Ru(acac)3 on the Si-covered Ru(0001) surface (Si coverage 15.7 nm⁻²) (1.59 nm² cell, acac: acetylacetonate) was studied in rev-vdW-DF2 (remark: the search may have missed a lower arrangement of the layer), where its adsorbate net charge from Bader charge analysis equals 0.07 e, its ΔΦ_ads equals -0.93 eV and its harmonic ν_max of the adsorbate equals 3109 1/cm.
Within r²SCAN+rVV10, Sn(NMe2)4 adsorbed on bare Ir(111) (molecular adsorbate, areal density 0.98 nm⁻²) (remark: partly dissociated, with a bond stretched by over 18%; at best metastable, as a reacted form is lower in r2SCAN+rVV10) is found to have a Q_Bader(adsorbate), net of 0.10 e and a change in work function on adsorption (ΔΦ) of -1.40 eV.
CHF3 adsorbed on an α-cristobalite SiO2(101) slab carrying 4.9 Si-CH3 per nm² (molecular adsorbate, areal density 0.61 nm⁻²) was studied in r²SCAN+rVV10, where its Q_Bader(adsorbate), net equals -0.02 e and its ΔE_vac on adsorption equals 0.30 eV.
COOH adsorbed on Mo(110) precovered with 2.7 CH2CHCH2 per nm² (1.12 nm² cell) was studied in rev-vdW-DF2, where its adsorbate net charge from Bader charge analysis equals -1.10 e, its ΔΦ_ads equals -0.10 eV and its harmonic ν_max of the adsorbate equals 3518 1/cm.